{"formula": "SnTiCaBaO6", "sg": "F-43m, cubic", "xc": "MS2", "remark": "doubtful: the cell and its end members may not have kept one structure", "energy relative to the composition-weighted average of Ba2TiSnO6 and Ca2TiSnO6 in their Fm-3m forms [meV atom⁻¹]": 11.66}